HSE06 predicts that MgCa<sub>2</sub>BaSi<sub>2</sub>O<sub>8</sub> (P-3, trigonal) has a calculated minimum direct band gap of 7.06 eV and a calculated E<sub>g</sub>^SOC of 6.93 eV.

r2SCAN+DMFT at 600 K with a fixed double counting, paramagnetic gives PdNb<sub>2</sub>Se<sub>6</sub> (C2/m, monoclinic) a PM-state E<sub>gap</sub> (DMFT) of 0.0 eV, a DMFT mass renormalization of 1.07, an instantaneous local moment (DFT+DMFT) of 1.632 Bohr magnetons and a DMFT local moment m<sub>loc</sub> on long timescales of 0.06 Bohr magnetons.